First-principles data

formula & case & method & remark & static relative permittivity along the a axis & static dielectric constant along b & static permittivity ε_c \\
\hline
Ruddlesden-Popper phase Ba3Hf2O7 & coherent (001) film at 0% biaxial strain, one I4/mmm domain, ideal R-P cell axes chosen so that a ≤ b, 0 K, strain held constant & r2SCAN+rVV10 with its own Born charges and ε∞ & not checked against measurements & 30.6 & 30.6 & 20.2 \\
anatase TiO2 with 6 Ti replaced by Hf in a supercell of 8 formula units & one quasi-random supercell, fully relaxed lattice, C2/m symmetry, parent anatase axes a ≤ b, monodomain response at 0 K and fixed strain & r2SCAN+rVV10 with its own Born charges and ε∞ & this method missed its lab check & 20.4 & 19.7 & 14.0 \\
perovskite modification of LaAlO3 & (001) film at +3% biaxial strain, space group Imma, pseudocubic axes a ≤ b, single domain at 0 K and fixed strain & r2SCAN+rVV10 with its own Born charges and ε∞ & not checked against measurements & 35.4 & 35.4 & 23.0 \\
perovskite modification of NdLuO3 & stress-free Pnma structure, pseudocubic axes a ≤ b ≤ c, single domain, 0 K, constant strain & r2SCAN+rVV10 with PBEsol's Born charges and ε∞ & - & 22.7 & 22.7 & 28.0 \\
perovskite modification of GdScO3 & stress-free Pnma structure, pseudocubic axes a ≤ b ≤ c, single domain, 0 K, constant strain & r2SCAN+rVV10 with its own Born charges and ε∞ & - & 26.3 & 22.3 & 22.3 \\
perovskite modification of YAlO3 & stress-free Pnma structure, pseudocubic axes a ≤ b ≤ c, single domain, 0 K, constant strain & LDA & - & 15.8 & 16.3 & 16.3 \\
Ruddlesden-Popper phase Ba3Sn2O7 & stress-free, space group I4/mmm, the ideal Ruddlesden-Popper cell's axes a ≤ b, single domain at 0 K and fixed strain & LDA & - & 20.4 & 20.4 & 14.9 \\
anatase TiO2 with 1 Ti replaced by Si in a supercell of 8 formula units & (001) film, 0% epitaxial strain, P-42m phase, ideal anatase axes, a ≤ b, monodomain, at constant strain and T = 0 K & r2SCAN+rVV10 with its own Born charges and ε∞ & this method missed its lab check & 41.1 & 41.1 & 22.8 \\
Ruddlesden-Popper phase Ba2TiO4 & (001) film at 0% biaxial strain, space group Fmm2, the ideal Ruddlesden-Popper cell's axes a ≤ b, single domain at 0 K and fixed strain & r2SCAN+rVV10 with its own Born charges and ε∞ & this method missed its lab check; functionals disagree on whether it's polar; the cell is polar, so this may be a frozen ferroelectric's response & 102 & 102 & 19.2 \\
perovskite modification of BaZrO3 & fully relaxed, space group I4/mcm, pseudocubic a ≤ b ≤ c, single-domain response at constant strain, 0 K & r2SCAN+rVV10 with PBEsol's Born charges and ε∞ & its symmetry isn't settled & 48.6 & 48.9 & 48.2 \\
B1 CaO & stress-free, space group Fm-3m, pseudocubic axes a ≤ b ≤ c, single domain at 0 K and fixed strain & GGA-PBEsol & this method missed its lab check & 15.7 & 15.7 & 15.7 \\
rutile-structured TiO2 with Ti-site Sn substitution (1 in 8 f.u.) & single-domain C2/m phase at 0 K, (001) thin film with 0% in-plane biaxial strain, axes as in undistorted rutile, a ≤ b, strain held fixed & r2SCAN+rVV10 with its own Born charges and ε∞ & this method missed its lab check; undoped rutile TiO2 comes out much too soft & 257 & 257 & 202 \\
(Al, Ta) co-doped rutile TiO2 with 1 Al and 1 Ta on Ti sites in 8 formula units & configuration: lowest energy found, film: (110) pseudomorphic on SnO2, space group: Cm, axes: ideal rutile with a ≤ b, single domain, 0 K, fixed strain & r2SCAN+rVV10 with its own Born charges and ε∞ & this method missed its lab check; functionals give different space groups; for one orientation of the dopants; the cell is polar, so this may be a frozen ferroelectric's response; undoped rutile TiO2 comes out much too soft & 77.4 & 77.4 & 86.6 \\
perovskite modification of CdZrO3 & fully relaxed, space group R3c, pseudocubic a ≤ b ≤ c, single-domain response at constant strain, 0 K & GGA-PBEsol & not checked against measurements & 28.6 & 28.6 & 28.6 \\
rocksalt MgO/BeO (001) superlattice & 5 and 1 cation planes in turn, stress-free, space group P21, pseudocubic axes a ≤ b, single domain at 0 K and fixed strain & r2SCAN+rVV10 with its own Born charges and ε∞ & not checked against measurements; functionals give different space groups; r2SCAN+rVV10 misses the rise in permittivity seen in real (Be,Mg)O films & 8.95 & 9.17 & 11.3 \\
(La, Ta) co-doped rutile TiO2 with 1 La and 1 Ta on Ti sites in 8 formula units & lowest in energy of the configurations sampled, zero-stress P1 structure, undistorted rutile axes a ≤ b, monodomain at 0 K with strain held fixed & r2SCAN+rVV10 with its own Born charges and ε∞ & this method missed its lab check; the rutile cell is partly reconstructed; the cell is polar, so this may be a frozen ferroelectric's response; undoped rutile TiO2 comes out much too soft & 32.7 & 29.3 & 48.0 \\
Ga-substituted rutile TiO2 (8-f.u. supercell, 2 Ga_Ti, 1 oxygen vacancy) & (110) film commensurately strained to a IrO2 substrate, minimum-energy configuration among those examined, P1, ideal rutile axes ordered a ≤ b, single domain, 0 K, all strains held constant & r2SCAN+rVV10 with its own Born charges and ε∞ & this method missed its lab check; for one orientation of the dopants; the cell is polar, so this may be a frozen ferroelectric's response; undoped rutile TiO2 comes out much too soft & 52.2 & 71.4 & 106 \\
perovskite modification of LaYO3 & stress-free Pnma structure, pseudocubic axes a ≤ b ≤ c, single domain, 0 K, constant strain & r2SCAN+rVV10 with PBEsol's Born charges and ε∞ & - & 30.2 & 30.2 & 55.0 \\
rutile-structured TiO2 with Ti-site Hf substitution (4 in 8 f.u.) & 1 SQS, zero stress, SG Cm, ideal rutile axes a ≤ b, single domain, 0 K, const. strain & r2SCAN+rVV10 with its own Born charges and ε∞ & this method missed its lab check; the cell is polar, so this may be a frozen ferroelectric's response; undoped rutile TiO2 comes out much too soft & 50.1 & 50.1 & 96.6 \\
perovskite modification of LaErO3 & stress-free Pnma structure, pseudocubic axes a ≤ b ≤ c, single domain, 0 K, constant strain & LDA & - & 29.0 & 29.0 & 46.7 \\
Ruddlesden-Popper Sr3Ti2O7 & stress-free, space group I4/mmm, the ideal Ruddlesden-Popper cell's axes a ≤ b, single domain at 0 K and fixed strain & r2SCAN+rVV10 with its own Born charges and ε∞ & this method missed its lab check & 131 & 131 & 26.9 \\
Ruddlesden-Popper phase Ba3Ti2O7 & stress-free, space group Fmm2, the ideal Ruddlesden-Popper cell's axes a ≤ b, single domain at 0 K and fixed strain & r2SCAN+rVV10 with PBEsol's Born charges and ε∞ & this method missed its lab check; functionals disagree over twofold along one direction; functionals disagree on how polar it is; the cell is polar, so this may be a frozen ferroelectric's response & 57.4 & 57.4 & 27.6 \\
rutile-phase TiO2 & (111) layer at 25% of the full epitaxial strain imposed by WO2, C2/c symmetry, ideal rutile setting with a ≤ b, single-domain response at constant strain and 0 K & r2SCAN+rVV10 with its own Born charges and ε∞ & this method missed its lab check; undoped rutile TiO2 comes out much too soft & 153 & 153 & 308 \\
perovskite SmAlO3 & stress-free, space group Pnma, pseudocubic axes a ≤ b ≤ c, single domain at 0 K and fixed strain & LDA & - & 17.4 & 19.0 & 19.0 \\